## YSc2Al3N6 (Cm)
PBE0 results
calculated E_g^dir: 4.599 eV

## rock-salt columbium carbide
optB88-vdW results
density of states within about 0.2 eV of the Fermi energy: 0.379 states/eV per atom
avg. Fermi velocity v_F: 7.822 10⁵ m/s
arithmetic mean of the Voigt and Reuss shear moduli: 198.1 GPa
Hill Young's modulus E_H: 485.6 GPa
C11: 645.3 GPa
C12: 120.2 GPa
experiment: shear modulus 167 GPa (average shear modulus), Young's modulus 580 GPa, C11 620 GPa (rock salt, single crystal), C12 200 GPa (rock salt, single crystal)